First-principles data

crystal & space group & method & lowest q = 0 optical phonon frequency ν$_{opt}$ (minus sign if imaginary) [cm-1] \\
\hline
orthorhombic Nb$_3$Ru & #71 & PBEsol & 152.2 \\